Simulation summary

(cyclopentadienyl)tris(dimethylamido)hafnium adsorbed on chlorinated monoclinic HfO2(-111) slab with a terminal Cl density of 2.3 nm⁻² and a bridging Cl density of 6.9 nm⁻² (1.31 nm² periodic slab model) was studied in transition-state theory on HSE06-D3(BJ)//r2SCAN+rVV10 (remark: not checked against measurements; includes the strain of a crowded layer), where its Arrhenius activation energy of molecular desorption (250 °C) equals 0.82 eV, its log10 of the rate constant of molecular desorption in s⁻¹ (150 °C) equals 9.2, its log10 of the rate constant of molecular desorption in s⁻¹ (250 °C) equals 11.0 and its log10 of the rate constant of molecular desorption in s⁻¹ (350 °C) equals 12.3.
Within transition-state theory on rev-vdW-DF2//r2SCAN+rVV10, dicarbonyl(cyclopentadienyl)(ethyl)ruthenium adsorbed on a full inhibitor layer of aniline (bound by aniline → C6H6N* + ½ H2; 5.4 per nm²) on bare Cu(111) (1.48 nm² cell, gas at 10 Pa) (remark: not checked against measurements; with estimated vibrations) is found to have a log10 of the equilibrium fractional coverage by the intact molecule, ignoring reactions (250 °C) of -10.7.
The reaction [C4H10Si]H* + MoCl5 → [C4H10Si]MoCl4* + HCl at a full inhibitor layer of butylsilane (bound by SiH3(nBu) → SiC4H11* + ½ H2; 5.6 per nm²), less one molecule per cell, on TiN(100) (clean surface) (1.78 nm² periodic slab model) was studied in optB88-vdW//r2SCAN+rVV10 (remark: not checked against measurements; other bonds change too), where its reaction energy (from the separated reactants to the separated products) equals 0.57 eV.
(cyclopentadienyl)tris(dimethylamido)hafnium adsorbed on a full inhibitor layer of CF3COOH (bound by CF3COOH + OH* → C2O2F3* + H2O; 3.4 per nm²), less one molecule per cell, on non-crystalline SiO2 with 4.1 surface OH groups per square nanometer (1.45 nm² periodic slab model) was studied in transition-state theory on HSE06-D3(BJ)//r2SCAN+rVV10 (remark: not checked against measurements; one patch of a glass that a learned potential made; the slab has a lower form; with estimated vibrations), where its Arrhenius activation energy of molecular desorption (250 °C) equals 0.66 eV, its log10 of the rate constant of molecular desorption in s⁻¹ (150 °C) equals 11.2 and its log10 of the rate constant of molecular desorption in s⁻¹ (250 °C) equals 12.7.
Tricarbonyl(2,3-dimethylbutadiene)ruthenium adsorbed on OH/H-terminated Si(100)-(2×1) (one of each per dimer, all OH on the same side of the dimer row) (1.18 nm² periodic slab model) was studied in HSE06-D3(BJ)//r2SCAN+rVV10 (remark: not checked against measurements), where its molecular adsorption energy (negative if bound) equals -0.73 eV.
Within transition-state theory on rev-vdW-DF2//r2SCAN+rVV10, the reaction CoCp2 → Co(C5H5)* + C5H5* (CoCp2 = bis(cyclopentadienyl)cobalt) at a full inhibitor layer of bis(dimethylamino)dimethylsilane (bound by SiMe2(NMe2)2 → SiC6H17N2* + ½ H2; 1.9 per nm²) on clean Ru(0001) (at a gas pressure of 10 Pa, in a 1.57 nm² simulation cell) (remark: not checked against measurements; from a constrained structure, not a true saddle; the inhibitors move aside, over an unknown barrier; the product can fall back, so it assumes a further step that takes 1 s; with estimated vibrations) is found to have a log10 of the net rate per site in s⁻¹, ignoring competing reactions (150 °C) of -19.2, a log10 of the net rate per site in s⁻¹, ignoring competing reactions (250 °C) of -18.4 and a log10 of the net rate per site in s⁻¹, ignoring competing reactions (350 °C) of -17.8.
The reaction Mo(NMe2)4 → C8H23MoN4* + H* (by C-H scission; Mo(NMe2)4 = tetrakis(dimethylamido)molybdenum) at a full inhibitor layer of butanethiol (bound by BuSH → C4H9S* + ½ H2; 6.1 per nm²) on clean W(110) (at a gas pressure of 10 Pa, in a 1.48 nm² simulation cell) was studied in transition-state theory on optB88-vdW//r2SCAN+rVV10 (remark: not checked against measurements; from a constrained structure, not a true saddle; the final products' energy is unknown; with estimated vibrations), where its log10 of the net rate per site in s⁻¹, ignoring competing reactions (150 °C) equals -89.0, its log10 of the net rate per site in s⁻¹, ignoring competing reactions (250 °C) equals -73.2 and its log10 of the net rate per site in s⁻¹, ignoring competing reactions (350 °C) equals -62.4.
Within optB88-vdW//r2SCAN+rVV10, an inhibitor layer of octylphosphonic acid (bound by OctPO3H2 + NH2* → PC8H18O3* + NH3) on amorphous Si3N4 with surface densities of 4.3 NH2 and 4.3 NH per nm² (1.16 nm² periodic slab model) (remark: r2SCAN+rVV10 missed its lab check on layers' densities and losses; one patch of a glass that a learned potential made; the slab has a lower form) is found to have a saturation coverage (until sites run out or further molecules gain over 0.9 eV less than the first) of 4.3 molecules per nm².
The reaction C2H3O2* + H2 → AcOH + H* at a full inhibitor layer of acetic acid (bound by AcOH → C2H3O2* + ½ H2; 7.2 per nm²) on clean Pt(111) (at a gas pressure of 10 Pa, in a 1.67 nm² simulation cell) was studied in transition-state theory on r2SCAN+rVV10 (remark: this method missed its lab check on layers' densities and losses), where its log10 of the reverse rate constant in s⁻¹ (250 °C) equals 6.0, its Arrhenius activation energy of desorption of the gaseous product (250 °C) equals 0.57 eV, its log10 of the prefactor of desorption of the gaseous product in s⁻¹ (250 °C) equals 16.8, its log10 of the rate constant of desorption of the gaseous product in s⁻¹ (250 °C) equals 11.3 and its log10 of the reaction probability per collision (250 °C) equals -3.8.
The reaction C9H13O3Si* + H2 → SiPh(OMe)3 + H* at a full inhibitor layer of trimethoxy(phenyl)silane (bound by SiPh(OMe)3 → SiC9H13O3* + ½ H2; 1.3 per nm²) on bare Mo(110) (1.54 nm² cell, gas at 10 Pa) was studied in transition-state theory on r2SCAN+rVV10 (remark: this method missed its lab check on layers' densities and losses), where its Arrhenius activation energy of desorption of the gaseous product (250 °C) equals 4.20 eV, its log10 of the prefactor of desorption of the gaseous product in s⁻¹ (250 °C) equals 22.4 and its log10 of the rate constant of desorption of the gaseous product in s⁻¹ (250 °C) equals -18.1.
Within HSE06-D3(BJ)//r2SCAN+rVV10, the reaction Ru(EtCp)2 → C14H17Ru* + H* (by C-H scission; Ru(EtCp)2 = bis(ethylcyclopentadienyl)ruthenium) at a full inhibitor layer of ethanol (bound by EtOH + OH* → C2H5O* + H2O; 3.4 per nm²), less one molecule per cell, on amorphous MoO3 surface bearing 4.1 OH groups per square nanometer, a model of the native oxide on Mo metal (1.46 nm² periodic slab model) (remark: not checked against measurements; from a constrained structure, not a true saddle; its electronic state is in doubt; one patch of a glass that a learned potential made; the adsorbed precursor is ionized, so this holds only at about one per cell) is found to have an activation barrier (from the adsorbed state) of 1.41 eV.